First-principles data

perovskite BaS3Zr (001) (Pnma), 13.9 Å film by PBEsol => surface energy γ 0.60 J m⁻²
S4SnZr (110) (Imma), 5.1 Å film by LDA => surface energy γ 0.51 J m⁻²
C40 CrSi2 (P6222), (0001) surface, 10.6 Å film by PBEsol (remark: doubtful: it includes the strain energy of another functional's geometry) => surface energy γ 2.17 J m⁻²
brookite O2Ti (010), 4.6 Å film by PET-OMAD-S (machine-learned potential) => surface energy γ 0.76 J m⁻²; vs expt.: O2Ti (brookite, Pbca): mean surface energy 1 J/m² (calorimetry)